Calculated properties

an α-In$_{2}$Se$_{3}$-type monolayer of AlInSeTe$_{2}$ with Te-Al-Se-In-Te stacking from the bottom (ref. polar phase with the 4-coordinated metal on the bottom, AbCaB stacking with both metals 6-coordinated and the central anion centred, fully relaxed lattice) was studied in r2SCAN+rVV10 (remark: not checked against measurements), where its energy relative to the polar form equals 531.07 meV per 5-atom cell.
Within r2SCAN+rVV10, an α-In$_{2}$Se$_{3}$-type monolayer of GaInS$_{2}$Se with S-Ga-Se-In-S stacking from the bottom (ref. polar phase with the 4-coordinated metal on the bottom, AbCaB stacking with both metals 6-coordinated and the central anion centred, fully relaxed lattice) (remark: not checked against measurements) is found to have an energy relative to the polar form of 323.30 meV per 5-atom cell.
a monolayer of Ga$_{2}$SeTe$_{2}$ adopting the α-In$_{2}$Se$_{3}$ structure, layer sequence Te–Ga–Te–Ga–Se from top to bottom (opposite-polarity state, independently optimized lattice, zero at the polar form with the fourfold cation beneath) was studied in r2SCAN meta-GGA (remark: not checked against measurements; rough, as the gap is nearly or fully closed; the gap closes away from the polar form, so it's sensitive to the k-mesh; the polar form is unstable), where its energy relative to the polar form equals 25.18 meV per 5-atom cell.
Within DFT-LDA, an α-In$_{2}$Se$_{3}$-type Ga$_{2}$S$_{3}$ monolayer (at -2% biaxial strain, in a form with sixfold metals and the middle anion off-centre, on the polar form's lattice) (remark: not checked against measurements) is found to have an energy relative to the polar form of 92.71 meV per 5-atom cell.
α-In$_{2}$Se$_{3}$-type monolayer AlGaSe$_{3}$ (Se-Al-Se-Ga-Se, bottom to top) (polar form = fourfold metal below, reversed form = fourfold metal above, evaluated at the polar form's lattice) was studied in HSE06 on r2SCAN+rVV10 geometries (remark: not checked against measurements), where its energy relative to the polar form equals -370.30 meV per 5-atom cell and its electrostatic potential step (vacuum above minus below) equals 1.803 V.